Calculated properties

According to MGGAC, Hf4Zr3C7 (space group R3m, no. 160) has a density of states within about 0.4 eV of the Fermi level of 0.121 states/eV per atom.
At the PBEsol+DMFT level, BaRh2Ge2 (space group I4/mmm, no. 139) shows a largest lasting moment of a d shell in the paramagnet of 0.026 μB, a largest instantaneous moment of a d shell of 1.169 μB and a mass enhancement of the quasiparticles of 1.045.
According to DFT-PBEsol, CsRbGd2Se4 (space group P2/m) has a magnetic moment of 1.8 μB/atom.
According to DFT (r2SCAN), an Ir_{Mg} center in wurtzite MgTe (dopant: Ir, 2.78%) has a net spin moment of the cell of 3 μB and a largest spin moment on one atom of 1.626 μB.
At the r2SCAN+rVV10 level, LiTcF6 (space group Fm-3m, no. 225) shows a density of states within about 0.4 eV of the Fermi level of 0.993 states/eV per atom.
According to SCAN+rVV10, a Vac_{Sc}^0 center in ScPt2Zn3 (space group P6/mmm, no. 191) (36 atoms per supercell, pure elements as reference) (remark: doubtful: it includes the strain energy of another functional's geometry) has a formation energy of 4.6 eV.
At the hybrid DFT (HSE06) level, RuFeSi (space group Cmcm, no. 63) shows a magnetic moment of 1.0 μB/atom.
At the hybrid DFT (HSE06) level, a neutral In vacancy in NaInGe (space group F-43m) (24-atom cell) shows a density of states within about 0.4 eV of the Fermi level of 0.221 states/eV per atom.